Calculated properties

formula & symmetry & functional & R at λ = 450 nm [%] & R at λ = 550 nm [%] & R at λ = 633 nm [%] & R at λ = 650 nm [%] \\
\hline
Ge$_{5}$SbTe$_{4}$ & I4/mmm & r2SCAN+rVV10 & 82 & 80 & 82 & 82 \\
Y$_{4}$TeSe$_{2}$S & P2/m & r²SCAN & 22 & 50 & 61 & 63 \\
TiTa$_{2}$Si$_{6}$ & C222 & r²SCAN & 50 & 50 & 46 & 46 \\
Ba$_{2}$Zn$_{3}$Ge$_{5}$ & Ibam & r²SCAN & 54 & 52 & 54 & 55 \\
TaPt & P4/mmm & r²SCAN & 55 & 59 & 61 & 62 \\
Ca$_{2}$Pt$_{2}$AlSn$_{3}$ & Cm & r²SCAN & 54 & 51 & 52 & 52 \\
HfCu$_{5}$Al$_{7}$ & Imm2 & r²SCAN & 61 & 61 & 60 & 60 \\
MgHf2ZrIr4 & R-3m & r²SCAN & 39 & 39 & 47 & 48 \\
ZrRh$_{2}$Pd & P4/mmm & r²SCAN & 57 & 54 & 46 & 46 \\
Cu15AuAl4 & P4/mmm & r²SCAN & 48 & 60 & 85 & 87 \\
BCo$_{3}$YZn & P6/mmm & r²SCAN & 47 & 53 & 56 & 56 \\
NiIrP & F$\bar{4}$3m & r²SCAN & 42 & 51 & 60 & 61 \\
Ra$_{2}$CaOsO$_{6}$ & Fm$\bar{3}$m & r²SCAN & 21 & 18 & 16 & 15 \\
Zr$_{6}$PTe$_{2}$ & P$\bar{6}$2m & r²SCAN & 46 & 60 & 61 & 60 \\
Pd2Ag5 & C2/m & r²SCAN & 50 & 57 & 61 & 61 \\
Sr$_{4}$Pd$_{5}$PtP$_{6}$ & Immm & r²SCAN & 37 & 35 & 39 & 40 \\